formula & space group & case & method & mean surface energy [J/m²] & mean tensile surface stress averaged over directions [N/m] \\
\hline
Tm3Fe4Ge4 & No. 71 & (101)-oriented surface, Tm termination above Tm and Ge and, on the other side, Tm termination above Ge & r2SCAN & 1.79 & 1.4 \\